DFT results

| formula | space group | system | theory | remark | result |
|---|---|---|---|---|---|
| ScZnAlO4 | R3m | - | DFT-PBEsol | - | lowest zone-center optical phonon frequency (negative if imaginary) 108.4 1/cm; average electronic part of the relative permittivity 4.096; direction-averaged lattice contribution to the thermal conductivity at 300 K 17.05 W/m-K; phonon thermal conductivity perpendicular to the c-axis at 300 K 20.09 W/m-K; c-axis κ_lat at 300 K 10.97 W/m-K; isotropic average of the lattice thermal conductivity tensor at 300 K in the absence of isotopic disorder 17.37 W/m-K |
| Nb2Ni3RhAl6 | I4mm | at a pressure of 20 GPa | DFT-r2SCAN | - | lowest zone-center optical phonon frequency (negative if imaginary) 148.5 1/cm |
| Ag4CuAu3Sb4 | I-42m | - | DFT-r2SCAN | - | lowest zone-center optical phonon frequency (negative if imaginary) 18.87 1/cm |
| Zn5Cu4 | I4/mmm | - | SevenNet-l3i5 (machine-learned potential) | doubtful: it relaxed to a cell whose proportions differ from the given one's by over 8% | lowest zone-center optical phonon frequency (negative if imaginary) 99.45 1/cm |
| HgYAuGa | F-43m | lattice fixed to that of MgYAuGa | DFT-r2SCAN | - | lowest zone-center optical phonon frequency (negative if imaginary) 84.03 1/cm |
| PbGe2Si2 | Imm2 | - | DFT-r2SCAN | - | lowest zone-center optical phonon frequency (negative if imaginary) 36.76 1/cm |
| Sr2Ir2AlSi | P4mm | - | DFT-r2SCAN | - | lowest zone-center optical phonon frequency (negative if imaginary) 104.6 1/cm |
| NiSn | P63/mmc | - | DFT-HSE06 | - | lowest zone-center optical phonon frequency (negative if imaginary) 134.1 1/cm |
| zinc-blende HgSe | - | ε_biax = +1% in the (110) plane | DFT-PBEsol | - | lowest zone-center optical phonon frequency (negative if imaginary) 120.2 1/cm |
| La4O | Pm-3m | - | DFT-HSE06 | - | lowest zone-center optical phonon frequency (negative if imaginary) 77.31 1/cm |
| NaLiSeO4 | F-43m | - | DFT-PBEsol | - | lowest zone-center optical phonon frequency (negative if imaginary) -147.5 1/cm; average electronic part of the relative permittivity 2.176; zero-frequency electronic refractive index (directional average) 1.475; optical anisotropy Δn (ne − no) 0.000 |
| NiAu4In | P4/mmm | lattice fixed to that of NiAu4Ag | DFT-PBEsol | - | lowest zone-center optical phonon frequency (negative if imaginary) 41.33 1/cm |